Calculated properties

formula, space group, case, method, remark, result
BaCaMnO4, Fmm2, -, PBEsol+DMFT, -, largest local d moment surviving at long times in the paramagnet 2.945 μB; largest instantaneous d-electron local moment 3.151 μB
Cu₂Cr₃NbS₈, R3̄m, -, WC, -, "near-Fermi-level density of states (DOS, window half-width ≈ 0.4 eV) 0.364 states/eV per atom; spin polarization near the Fermi level 31.12 %; largest single-site spin moment (m_max) 2.720 μB"
ScAg3As2O8, C2/m, +2.4% biaxial strain in the (100) plane, MACE-MPA-0 (machine-learned potential), -, E_strain 5.122 meV/atom; mean in-plane stress (negative in compression) 2.349 GPa
LuAlH₆, R3̄m, at 6 GPa, DD-r2SCANH, -, calculated smallest valence-to-conduction band gap at the same k-point 4.031 eV
Ag₈Co, I4/mmm, -, HSE12, not the ground state, magnetic moment 0.22 μB per atom
Sc₅GeTe₄, I4/m, +4.5% shear strain between [100] and [001], r2SCAN, -, nearest-neighbor distance averaged over all atoms 2.779 angstrom; min. Sc–1NN distance 2.645 angstrom; first-shell Sc bond distance (max.) 3.132 angstrom
VZrCN, R3m, +0.5% uniaxial strain along [0001], r2SCAN, -, average volume per atom 10.7 Å^3/atom
ordered W₀.₇₅Mo₀.₂₅N, Fdd2, -, r2SCAN, -, average volume per atom 10.2 Å^3/atom